Calculated properties

Crystal  System  Theory  Remark  Result
the reaction Ru(tmm)(CO)3* → Ru(tmm)(CO)2* + CO* on Al-terminated RuAl(100) precovered with 14.9 Al per nm²  1.61 nm² cell, tmm: trimethylenemethane  optB88-vdW//rev-vdW-DF2  the same calculation in rev-vdW-DF2 missed its lab check on clean surfaces' barriers; the surface itself rearranges; an adsorbed state may be short-lived; the saddle has no imaginary mode on a rigid slab; the layer is metastable  intrinsic activation energy of the surface step, from the adsorbed reactant 0.06 eV
the gas-phase dissociation ZrCl3(NMe2)⁺ → ZrCl3 + NMe2⁺ (rearranged)  -  ωB97M-V//ωB97X-D3(BJ)  not checked against measurements; a structure keeps a stray imaginary mode  dissociation energy (T = 0 K) 1.03 eV
amorphous In-Ga-Zn-O (In:Ga:Zn = 1:3:6)  Ga atom (bonded to 4 O; 3.54 Å from the defect) at an O vacancy holding one H (charge +1; as H on metal; the missing O was bonded to 1 Ga and 3 Zn; nearest metals Ga at 1.7 Å, Zn at 2.0 Å, Zn at 2.1 Å, Zn at 2.6 Å and Zn at 3.4 Å)  r2SCAN  not checked against measurements; a learned potential made the glass; without the cell's charged background, about 0.2 eV higher per unit of positive charge; with the core hole its sign may differ  initial-state Ga 1s core-level binding energy shift relative to the Ga average in the defect-free film -0.19 eV; initial-state contribution to the Ga 1s binding energy shift, referenced to the same atom with no defect present -0.11 eV
In-Zn-O in the amorphous phase (In:Zn at. ratio 1:5)  O atom (bonded to 2 In and 3 Zn at 1.99 to 2.34 Å), melt-quench model no. 5, without defects  r²SCAN with semicore states  such values missed their lab check; a learned potential made the glass; the sign means little, as η is near 1  ¹⁷O quadrupolar coupling constant C_Q 1.10 MHz